rhombohedral ScInSe2 in R3m by HSE06 + SOC → conduction-band effective mass 0.38 m_e
monoclinic Rb2CrO3 in C2/c by r2SCAN+U → conduction-band effective mass 8.80 m_e
C6H8CuN10O2 in P21/c by r2SCAN+rVV10 → conduction-band effective mass 15.00 m_e
MgTi2VO6 in R3 by r2SCAN+U → conduction-band effective mass 4.40 m_e
orthorhombic SrTa2O6 in Pnma by r²SCAN → conduction-band effective mass 1.10 m_e
tetragonal Cs3HF2 in I4/mmm by r2SCAN+rVV10 → conduction-band effective mass 0.66 m_e
triclinic Li2PbMoCl8 in P-1 by r2SCAN+U+rVV10 → conduction-band effective mass 5.70 m_e
Na3Sr2NpS6 in C2/m by r2SCAN+rVV10 → conduction-band effective mass 6.80 m_e
orthorhombic Na2LiCdCl5 in Cmc21 by r²SCAN → conduction-band effective mass 0.46 m_e
Ag2Se2O7 in P21/c by r²SCAN → conduction-band effective mass 0.43 m_e
tetragonal Ga3AlP4 in I-42m by r²SCAN → conduction-band effective mass 0.41 m_e
orthorhombic Ca2InGaTe5 in Cmc21 by r2SCAN+rVV10 → conduction-band effective mass 0.73 m_e